DFT results

According to MACE-MPA-0 (machine-learned potential), ZrCo2P2 in No. 139 has a single-crystal elastic constant C44 of 77.16 GPa, a Hill-averaged Poisson ratio of 0.326, a longitudinal wave speed c_L in a polycrystal of 6.557 km/s, a v_t (polycrystal) of 3.334 km/s and a Debye temperature Θ_D from the average sound velocity of 477.2 K.
According to PBEsol, ZrCo4Cu in No. 216 has a single-crystal elastic constant C44 of 78.26 GPa, a largest local magnetic moment (spin contribution) of 1.156 μB, a Hill-averaged Poisson ratio of 0.332, a longitudinal wave speed c_L in a polycrystal of 5.635 km/s, a v_t (polycrystal) of 2.827 km/s and a Debye temperature Θ_D from the average sound velocity of 409.9 K.
At the HISS level, SrCuO6I in No. 149 shows a single-crystal elastic constant C44 of 45.94 GPa, a largest local magnetic moment (spin contribution) of 1.154 μB, a Hill-averaged Poisson ratio of 0.285, a longitudinal wave speed c_L in a polycrystal of 5.885 km/s, a v_t (polycrystal) of 3.226 km/s and a Debye temperature Θ_D from the average sound velocity of 451.8 K.
According to MACE-MPA-0 (machine-learned potential), RhNiZn2 in No. 123 has a single-crystal elastic constant C44 of 107.8 GPa, a Hill-averaged Poisson ratio of 0.334, a longitudinal wave speed c_L in a polycrystal of 4.963 km/s, a v_t (polycrystal) of 2.477 km/s and a Debye temperature Θ_D from the average sound velocity of 351.3 K.
According to PET-MAD-S 1.6 (machine-learned potential), CaAl2B2O7 in R32 has a single-crystal elastic constant C44 of 14.26 GPa, a Hill-averaged Poisson ratio of 0.352, a longitudinal wave speed c_L in a polycrystal of 7.899 km/s, a v_t (polycrystal) of 3.779 km/s and a Debye temperature Θ_D from the average sound velocity of 536.7 K.
At the PBEsol level, RuCd2 in No. 123 shows a single-crystal elastic constant C44 of 55.10 GPa, a largest local magnetic moment (spin contribution) of 0.247 μB, an isotropically averaged Drude plasma energy of 4.565 eV, a Drude plasma frequency for light polarized in the basal plane of 4.695 eV, an unscreened plasma frequency along c of 4.293 eV and a direction-averaged ρλ of 12.66 10⁻¹⁶ Ω m².
At the rigid-ion Morse (force field) level, nickel(II) stannate in No. 161 (remark: not the ground state) shows a single-crystal elastic constant C44 of 105.2 GPa, a Hill-averaged Poisson ratio of 0.273, a longitudinal wave speed c_L in a polycrystal of 6.888 km/s, a v_t (polycrystal) of 3.852 km/s and a Debye temperature Θ_D from the average sound velocity of 572.8 K.
According to SevenNet-l3i5 (machine-learned potential), Ta2AuAl in No. 139 has a single-crystal elastic constant C44 of 67.35 GPa and a Hill-averaged Poisson ratio of 0.406.